We ran DFT (r2SCAN) on AlAuZr in F-43m and found that its mean atomic volume is 21 Å³/atom.